When HfGe [Cmcm, no. 63] is calculated with PET-OMAD-S (machine-learned potential), the energy relative to the Fm-3m structure is -36.91 meV/atom.